{"compound": "Mg₄NiB₁₅", "space_group": "No. 8", "system": "intermediate defect pair", "method": "mBEEF", "computed gap between filled and empty levels [eV]": 0.000}
{"compound": "β-plumbic oxide", "space_group": "No. 136", "system": "C replacing O (CO), dopant: C, 12.5%", "method": "DFT (r2SCAN)", "computed gap between filled and empty levels [eV]": 0.000}
{"compound": "In3AlAs2Sb2", "space_group": "P3m1", "system": "Se substituting for Sb (site 2 of 2), 1 in 8", "method": "hybrid DFT (HSE06)", "computed gap between filled and empty levels [eV]": 0.000}
{"compound": "Y6ScAlN8", "space_group": "P2/m", "method": "AM05", "computed gap between filled and empty levels [eV]": 0.134}
{"compound": "TiPdPb", "space_group": "No. 216", "system": "neutral Ti on the Pd site (TiPd), periodic cell with 24 atoms", "method": "DFT (r2SCAN)", "remark": "doubtful: the moment doesn't fit the electron count, so bands are partly filled on this k-mesh", "computed gap between filled and empty levels [eV]": 0.000}
{"compound": "TiSn₃S₅Se₃", "space_group": "No. 6", "system": "Nb replacing Ti (NbTi), substitution level 1/4", "method": "HSE06+D3(BJ)", "computed gap between filled and empty levels [eV]": 0.000}
{"compound": "monoclinic FeAsO4", "space_group": "P21/c", "system": "Ni substituting for Fe, 1 in 8", "method": "HSEsol", "remark": "not the ground state", "computed gap between filled and empty levels [eV]": 1.883, "largest spin moment on one atom [μB]": 4.089}
{"compound": "ferric niobate", "space_group": "No. 12", "system": "F replacing O (FO) (site 2 of 4), substitution level 1/24", "method": "B3LYP", "remark": "not the ground state", "computed gap between filled and empty levels [eV]": 1.431, "net spin moment of the cell [μB]": 29, "largest spin moment on one atom [μB]": 4.075}
{"compound": "AgSnAsTe₃", "space_group": "No. 11", "system": "Si replacing As (SiAs), dopant: Si, 25%", "method": "r2SCAN+rVV10", "computed gap between filled and empty levels [eV]": 0.000}
{"compound": "Pt3SnSeS7", "space_group": "Cm", "system": "Au substituting for Pt (site 3 of 3), 16.7% Au", "method": "DFT (r2SCAN)", "computed gap between filled and empty levels [eV]": 0.000}
{"compound": "In₈PAs₃Sb₄", "space_group": "No. 6", "system": "neutral As monovacancy (VAs) (site 3 of 3), periodic cell with 32 atoms", "method": "DFT (LDA)", "computed gap between filled and empty levels [eV]": 0.000}
{"compound": "In₅Al₃As₄Sb₄", "space_group": "No. 160", "system": "neutral Al on the In site (AlIn) (site 3 of 5), periodic cell with 64 atoms", "method": "hybrid DFT (HSE06)", "computed gap between filled and empty levels [eV]": 0.134}
{"compound": "galena (lead monosulfide)", "space_group": "No. 225", "system": "Pd replacing Pb (PdPb), substitution level 1/16", "method": "DFT-PBEsol", "computed gap between filled and empty levels [eV]": 0.000}
{"compound": "lutetium aluminium garnet", "space_group": "No. 230", "system": "Ti replacing Lu (TiLu), substitution level 1/12", "method": "AM05", "computed gap between filled and empty levels [eV]": 0.198}
{"compound": "Pb₃Cd₂S₅", "space_group": "No. 12", "system": "neutral S monovacancy (VS) (site 2 of 3), periodic cell with 30 atoms", "method": "TPSSh", "computed gap between filled and empty levels [eV]": 0.749}
{"compound": "Bi2SbGaTe6", "system": "S substituting for Te (site 5 of 6) in a sheet, 1 in 12", "method": "HSEsol", "computed gap between filled and empty levels [eV]": 0.892}
{"compound": "MnGeO3", "space_group": "C2/c", "system": "Bi substituting for Ge, 1 in 8", "method": "hybrid DFT (HSE06)", "remark": "not the ground state", "computed gap between filled and empty levels [eV]": 1.581, "net spin moment of the cell [μB]": 39, "largest spin moment on one atom [μB]": 4.409}
{"compound": "Cu2HgSnS4", "space_group": "I-42m", "system": "As substituting for Cu, 1 in 8", "method": "DFT-PBEsol", "computed gap between filled and empty levels [eV]": 0.140}
{"compound": "Ga₅As₃Sb₂", "space_group": "No. 8", "method": "DFT-PBEsol", "computed gap between filled and empty levels [eV]": 0.000}
{"compound": "germanium disulphide", "space_group": "No. 137", "system": "Mo replacing Ge (MoGe), substitution level 1/8", "method": "DFT (LDA)", "computed gap between filled and empty levels [eV]": 0.000}
{"compound": "Ti₄PdS₈", "space_group": "No. 216", "method": "hybrid DFT (HSE06)", "computed gap between filled and empty levels [eV]": 0.000}
{"compound": "In₄GaP₄As", "space_group": "No. 119", "system": "neutral In monovacancy (VIn) (next to 4 P), periodic cell with 30 atoms", "method": "DFT (LDA)", "remark": "doubtful: the moment doesn't fit the electron count, so bands are partly filled on this k-mesh", "computed gap between filled and empty levels [eV]": 0.000}
{"compound": "WMo₃S₄Se₄", "space_group": "No. 44", "system": "Fe replacing Mo (FeMo) (next to 3 S and 3 Se), substitution level 1/6", "method": "hybrid DFT (HSE06)", "computed gap between filled and empty levels [eV]": 0.080, "net spin moment of the cell [μB]": 2, "largest spin moment on one atom [μB]": 3.103}
{"compound": "Ba₅P₄", "space_group": "No. 64", "system": "Si replacing P (SiP) (next to 1 P), substitution level 1/16", "method": "DSH", "computed gap between filled and empty levels [eV]": 0.794, "net spin moment of the cell [μB]": 1, "largest spin moment on one atom [μB]": 0.173}
{"compound": "chalcopyrite zinc germanium diarsenide", "space_group": "No. 122", "system": "Pd replacing Zn (PdZn), dopant: Pd, 25%", "method": "WC", "computed gap between filled and empty levels [eV]": 0.000}
{"compound": "Zr₂TiPdNi₃As₄", "space_group": "No. 1", "system": "neutral interstitial H (Hᵢ), periodic cell with 33 atoms", "method": "hybrid DFT (HSE06)", "computed gap between filled and empty levels [eV]": 0.000}
{"compound": "In3Ga2N5", "space_group": "I-4m2", "system": "O substituting for N (next to 4 Ga), 1 in 25", "method": "DFT-PBEsol", "computed gap between filled and empty levels [eV]": 0.000}
{"compound": "Mg₃MoN₄", "space_group": "No. 12", "system": "neutral N monovacancy (VN) (site 2 of 3), periodic cell with 48 atoms", "method": "DD-r2SCANH", "computed gap between filled and empty levels [eV]": 1.893, "net spin moment of the cell [μB]": 1}
{"compound": "Ga5Al3As8", "space_group": "R3m", "system": "Pb substituting for Al (site 2 of 3), 1 in 9", "method": "hybrid DFT (HSE06)", "computed gap between filled and empty levels [eV]": 0.000, "largest spin moment on one atom [μB]": 0.103}
{"compound": "Sn₂PtS₂Se₄", "space_group": "No. 156", "system": "As replacing S (AsS) (next to 3 Pt), substitution level 1/8", "method": "r2SCAN+rVV10", "computed gap between filled and empty levels [eV]": 0.000}
{"compound": "tantalum diarsenide", "space_group": "No. 12", "system": "neutral Ta on the As site (TaAs) (5-fold site), periodic cell with 36 atoms", "method": "hybrid DFT (HSE06)", "computed gap between filled and empty levels [eV]": 0.000}
{"compound": "wadsleyite (Mg2SiO4)", "space_group": "Imma", "system": "Bi substituting for Mg (site 1 of 3), 1 in 8", "method": "GW (G₀W₀@r2SCAN)", "computed gap between filled and empty levels [eV]": 2.701}